First-principles data

monoclinic Ag3Cu2InSn2 (Pm), Cd-on-Ag substitution (next to 2 Ag, 4 Cu, 2 In and 3 Sn), 1 in every 12 substituted; r2SCAN+D3(BJ)-ATM+SOC; near-Fermi-level density of states (DOS, window half-width ≈ 0.4 eV): 0.310 states/eV per atom
In4SiGeS2Te4 (Amm2); TM; near-Fermi-level density of states (DOS, window half-width ≈ 0.4 eV): 0.396 states/eV per atom
tetragonal Ba7Bi3O2 (I4/mmm), neutral N at an interstitial site, 24-atom supercell; DFT (r2SCAN); near-Fermi-level density of states (DOS, window half-width ≈ 0.4 eV): 0.327 states/eV per atom
hexagonal WRh3 (P6_3/mmc), Ga-on-W substitution, dopant: Ga, 25%; r2SCAN+SOC; near-Fermi-level density of states (DOS, window half-width ≈ 0.4 eV): 0.746 states/eV per atom
monoclinic MnFe2Co3Ni6 (P2/m), neutral Fe-on-Co antisite defect (next to 4 Co, 2 Fe, 2 Mn and 4 Ni), 24-atom supercell; DFT (PBEsol); near-Fermi-level density of states (DOS, window half-width ≈ 0.4 eV): 1.079 states/eV per atom; DOS spin polarization near EF: -9.13 %; M_tot per cell: 31.98 μ_B; highest spin moment of any atom: 2.754 μ_B
rhombohedral Ca4Pt3 (R-3m), neutral interstitial Pt, 28-atom supercell; N12; near-Fermi-level density of states (DOS, window half-width ≈ 0.4 eV): 0.322 states/eV per atom
Na2TcI6 (R-3), Se substituting for I, 1 in 24; optB88-vdW; near-Fermi-level density of states (DOS, window half-width ≈ 0.4 eV): 0.759 states/eV per atom
orthorhombic WAl3 (Pmm2), neutral Al vacancy defect (site 3 of 3), 32-atom supercell; HISS; near-Fermi-level density of states (DOS, window half-width ≈ 0.4 eV): 0.246 states/eV per atom
Sr2LaMn2O7 (I4mm), neutral O vacancy (site 4 of 5), 48-atom cell; WC; near-Fermi-level density of states (DOS, window half-width ≈ 0.4 eV): 0.147 states/eV per atom; DOS spin polarization near EF: 44.82 %; M_tot per cell: 29.86 μ_B; highest spin moment of any atom: 3.381 μ_B
tetragonal Ag8As (I4/mmm), Zn-on-Ag substitution (next to 11 Ag and 1 As), 1 in every 24 substituted; DFT (PBEsol); near-Fermi-level density of states (DOS, window half-width ≈ 0.4 eV): 0.304 states/eV per atom
orthorhombic Ir2Pt (Cmcm), Ni-on-Pt substitution, 1 in every 12 substituted; DFT (r2SCAN); near-Fermi-level density of states (DOS, window half-width ≈ 0.4 eV): 1.136 states/eV per atom
monoclinic Zr2Ta2WC5 (Cm), neutral C vacancy defect (site 3 of 5), 30-atom supercell; r2SCAN+rVV10; near-Fermi-level density of states (DOS, window half-width ≈ 0.4 eV): 0.297 states/eV per atom